compound; case; theory; remark; integral formation energy per adsorbate at 0.7 nm⁻² coverage, vs. CH4(g), NH3(g) and H2(g) [eV]; integral formation energy per adsorbate at 1.3 nm⁻² coverage, vs. CH4(g), NH3(g) and H2(g) [eV]; integral formation energy per adsorbate at 2.0 nm⁻² coverage, vs. CH4(g), NH3(g) and H2(g) [eV]; integral formation energy per adsorbate at 2.7 nm⁻² coverage, vs. CH4(g), NH3(g) and H2(g) [eV]
adlayer of iPr-amd on Si-terminated CoSi2(111); 1.49 nm² cell, iPr-amd: N,N'-diisopropylacetamidinate; RPBE//rev-vdW-DF2; not checked against measurements; 8.76; 8.81; 9.41; 10.13